Calculated properties

| Formula | System | Functional | Substrate deformation energy E_def,sub [eV] | Deformation energy of the adsorbate [eV] | Interaction energy between the distorted adsorbate and distorted surface [eV] | non-local van der Waals contribution to the adsorption energy [eV] | ΔE_ZPE on adsorption [eV] | top harmonic vibrational wavenumber of the adsorbate [cm^-1] |
|---|---|---|---|---|---|---|---|---|
| HfI₄ adsorbate on a bare m-HfO₂(1̄11) slab | not dissociated, surface concentration 0.76E14 cm-2 | r²SCAN+rVV10 | 2.77 | 2.66 | -9.32 | -0.91 | 0.02 | 205 |